r2SCAN meta-GGA run on CuAlC2O6 (#148) (remark: doubtful) finished: harmonic mean of the directional hole effective masses = 6.806 m_e
r2SCAN+D3(BJ) run on montroydite (HgO) (#62), strained +1.5% in shear between [001] and [100] finished: harmonic mean of the directional hole effective masses = 1.258 m_e, E_strained − E_unstrained = 0.141 meV per atom, shear stress = 0.179 GPa
SCAN run on Sr2SeSO6 (Pm) (remark: doubtful) finished: harmonic mean of the directional hole effective masses = 2.997 m_e
optB88-vdW run on GeBi2Te4 (#160) finished: harmonic mean of the directional hole effective masses = 0.292 m_e
r2SCAN meta-GGA run on wurtzite CdS, strained +6.75% in shear between [11-20] and [0001] finished: harmonic mean of the directional hole effective masses = 0.414 m_e, E_strained − E_unstrained = 5.320 meV per atom, shear stress = 0.995 GPa [experimental value: unstrained CdS (wurtzite, P63mc): hole mass = 0.8 m_e]
DFT (PBE) run on InGaS2, free-standing 2D crystal, +1% uniaxial strain along the shortest lattice vector, other dimensions fixed finished: harmonic mean of the directional hole effective masses = 3.356 m_e, E_strained − E_unstrained = 0.521 meV per atom, σ_2D (uniaxial, tensile positive) = 0.652 N/m
AM05 run on Mg2TiO4 (#91), -4.5% (001) biaxial strain, out-of-plane dimension fixed finished: harmonic mean of the directional hole effective masses = 1.786 m_e, E_strained − E_unstrained = 52.21 meV per atom, average in-plane stress (tensile positive) = -18.44 GPa
PBEsol+D3 run on InGaSeTe (R3m) (remark: doubtful: the gap is so narrow that the bands may be inverted) finished: harmonic mean of the directional hole effective masses = 0.095 m_e
LDA+U run on Bi2FeAlO6 (#148), (0001) plane strained biaxially by -2% finished: harmonic mean of the directional hole effective masses = 1.212 m_e, maximum local spin moment = 4.183 Bohr magnetons, E_strained − E_unstrained = 10.62 meV per atom, average in-plane stress (tensile positive) = -7.812 GPa
GLLB-SC run on PbZrO2Se (#99), (100) plane strained biaxially by -1% finished: harmonic mean of the directional hole effective masses = 0.696 m_e
DFT (PBEsol) run on TiO2 (#154), at the lattice parameters of SnO2 finished: harmonic mean of the directional hole effective masses = 2.017 m_e [experimental value: unstrained TiO2 (anatase, I41/amd): hole mass = 0.8 m_e]
r2SCAN meta-GGA run on Ta3VO10 (#6), (001) plane strained biaxially by +3% finished: harmonic mean of the directional hole effective masses = 2.772 m_e, E_strained − E_unstrained = 18.06 meV per atom, average in-plane stress (tensile positive) = 6.919 GPa
optB88-vdW run on Ga2AlP2As (#156) finished: harmonic mean of the directional hole effective masses = 0.225 m_e
DFT (PBEsol) run on double perovskite Ba2CaWO6 (#225), (001) plane strained biaxially by -0.8% (remark: doubtful) finished: harmonic mean of the directional hole effective masses = 1.672 m_e
DFT (PBE) run on In2GaAlO6 (#146), (0001) plane strained biaxially by -0.8% (remark: doubtful) finished: harmonic mean of the directional hole effective masses = 2.005 m_e
PW91 run on rock-salt SrSe (#225) finished: harmonic mean of the directional hole effective masses = 0.437 m_e